First-principles data

According to HSE06, an H2O impurity (one molecule, intact or as two OH) in underdense amorphous InGaZnO4 (4.75 g/cm³) (at a site beside a void where it rests at charge 0 as two hydroxyls, with O bonded to Zn at 2.08 Å, Zn at 2.13 Å, Zn at 2.16 Å, and O bonded to Zn at 1.99 Å, In at 2.12 Å, Fermi level at the conduction band minimum, against water vapour) (remark: a learned potential made the glass; not checked against measurements, and a related check on crystals missed; without dispersion; one site in one model) has a charged-state formation energy (q = 0) of -2.33 eV.

At the ωB97M-V/C-PCM//B3LYP-D4 level, the aqueous cleavage of the Si-N bond of Si(SiH3)(NH2)2-NHSiH3 (a cluster model of silicon-rich nitride) by HF with H3O⁺ (explicit solvation by 3 extra waters, 1 molar etchant in preassociated form, associative channel) (remark: this method missed its lab check; the change with temperature is unreliable; probably overstates the barrier, as another protonated group would leave first; ωB97M-V's Si-N barriers are far below those from measured etch rates) shows a log10 of the Eyring rate constant per bond (s⁻¹) at 80 °C and 1 M preassociated etchant of 5.9.

According to optB88-vdW//r2SCAN+rVV10, WOCl4 adsorbed on bare W(110) (1.13 nm² cell) (remark: not checked against measurements; the adsorbed molecule has a nearly broken bond) has an adsorption energy for molecular (undissociated) adsorption, negative if favorable of -4.59 eV.

According to PBEsol on HSE06 geometries, the chromium–aluminum complex (Cr_{i}–Al_{Si}) in diamond cubic elemental silicon (charge +1, spin 2, about Cs symmetry, nucleus: Cr with 1 Al at 2.48 Å and 9 Si at 2.53 to 2.83 Å, part of the defect and with the most spin) (remark: transition-metal guests' couplings missed their lab check; the orbital term is left out, and may be large) has an isotropic component of the chromium-53 hyperfine tensor of 14.5 MHz and a chromium-53 anisotropic hyperfine coupling T (A∥ = a_iso + 2T) of -2.36 MHz.